DFT results

Task: estimate the DFT-PBEsol result for CoMo2Nb3 (P4/mmm).
Answer: density of states N(E) averaged over approximately EF ± 0.4 eV 0.916 states/eV per atom